When an isolated pair of neutral Li and Pd atoms (lowest electronic state found, classical scattering by the repulsive part of the potential, by centre-of-mass energy) is calculated with scalar-relativistic CCSD(T) (remark: not checked against measurements), the momentum-transfer cross section at 100 eV is 1.91 Å², the momentum-transfer cross section at 300 eV is 1.02 Å², the momentum-transfer cross section at 1000 eV is 0.449 Å² and the momentum-transfer cross section at 3000 eV is 0.179 Å². We ran scalar-relativistic ωB97M-V on a pair of neutral Mn and Cs atoms in vacuum (energy: CM frame, scattering: classical, potential: repulsive part, state: lowest found) (remark: not checked against measurements) and found that its momentum-transfer cross section at 100 eV is 4.54 Å², its momentum-transfer cross section at 300 eV is 2.81 Å², its momentum-transfer cross section at 1000 eV is 1.51 Å² and its momentum-transfer cross section at 3000 eV is 0.792 Å². When an isolated pair of neutral Sc and In atoms (lowest electronic state found, classical scattering by the repulsive part of the potential, by centre-of-mass energy) is calculated with scalar-relativistic CCSD(T) (remark: not checked against measurements; less sure, as one determinant describes the pair poorly), the momentum-transfer cross section at 100 eV is 4.55 Å², the momentum-transfer cross section at 300 eV is 2.68 Å², the momentum-transfer cross section at 1000 eV is 1.41 Å² and the momentum-transfer cross section at 3000 eV is 0.715 Å². When a pair of neutral N and Nb atoms in vacuum (energy: CM frame, scattering: classical, potential: repulsive part, state: lowest found) is calculated with scalar-relativistic PBE0 (remark: not checked against measurements), the momentum-transfer cross section at 100 eV is 2.45 Å², the momentum-transfer cross section at 300 eV is 1.52 Å², the momentum-transfer cross section at 1000 eV is 0.735 Å² and the momentum-transfer cross section at 3000 eV is 0.325 Å². We ran scalar-relativistic ωB97M-V on a pair of neutral Ne and Al atoms in vacuum (energy: CM frame, scattering: classical, potential: repulsive part, state: lowest found) (remark: not checked against measurements) and found that its momentum-transfer cross section at 100 eV is 2.23 Å², its momentum-transfer cross section at 300 eV is 1.23 Å², its momentum-transfer cross section at 1000 eV is 0.492 Å² and its momentum-transfer cross section at 3000 eV is 0.196 Å². We ran scalar-relativistic CCSD(T) on an isolated pair of neutral K and Fe atoms (lowest electronic state found, classical scattering by the repulsive part of the potential, by centre-of-mass energy) (remark: not checked against measurements) and found that its momentum-transfer cross section at 100 eV is 3.09 Å², its momentum-transfer cross section at 300 eV is 1.81 Å², its momentum-transfer cross section at 1000 eV is 0.966 Å² and its momentum-transfer cross section at 3000 eV is 0.461 Å². We ran scalar-relativistic r²SCAN on a pair of neutral K and Zn atoms in vacuum (energy: CM frame, scattering: classical, potential: repulsive part, state: lowest found) (remark: not checked against measurements) and found that its momentum-transfer cross section at 100 eV is 3.44 Å², its momentum-transfer cross section at 300 eV is 1.97 Å², its momentum-transfer cross section at 1000 eV is 1.02 Å² and its momentum-transfer cross section at 3000 eV is 0.504 Å². When a pair of neutral Se and Cs atoms in vacuum (energy: CM frame, scattering: classical, potential: repulsive part, state: lowest found) is calculated with scalar-relativistic ωB97M-V (remark: not checked against measurements), the momentum-transfer cross section at 100 eV is 5.46 Å², the momentum-transfer cross section at 300 eV is 3.33 Å², the momentum-transfer cross section at 1000 eV is 1.80 Å² and the momentum-transfer cross section at 3000 eV is 0.938 Å². When a pair of neutral Cl and Br atoms in vacuum (energy: CM frame, scattering: classical, potential: repulsive part, state: lowest found) is calculated with scalar-relativistic LDA (remark: not checked against measurements), the momentum-transfer cross section at 100 eV is 3.83 Å², the momentum-transfer cross section at 300 eV is 2.28 Å², the momentum-transfer cross section at 1000 eV is 1.11 Å² and the momentum-transfer cross section at 3000 eV is 0.530 Å². When an isolated pair of neutral P and Br atoms (lowest electronic state found, classical scattering by the repulsive part of the potential, by centre-of-mass energy) is calculated with scalar-relativistic r²SCAN (remark: not checked against measurements), the momentum-transfer cross section at 100 eV is 3.75 Å², the momentum-transfer cross section at 300 eV is 2.14 Å², the momentum-transfer cross section at 1000 eV is 1.05 Å² and the momentum-transfer cross section at 3000 eV is 0.491 Å². When an isolated pair of neutral Sc and As atoms (lowest electronic state found, classical scattering by the repulsive part of the potential, by centre-of-mass energy) is calculated with scalar-relativistic r²SCAN (remark: not checked against measurements), the momentum-transfer cross section at 100 eV is 3.85 Å², the momentum-transfer cross section at 300 eV is 2.30 Å², the momentum-transfer cross section at 1000 eV is 1.14 Å² and the momentum-transfer cross section at 3000 eV is 0.567 Å². We ran scalar-relativistic ωB97M-V on an isolated pair of neutral N and Si atoms (lowest electronic state found, classical scattering by the repulsive part of the potential, by centre-of-mass energy) (remark: not checked against measurements; the basis may hold a barely bound electron too tightly) and found that its momentum-transfer cross section at 3000 eV is 0.156 Å².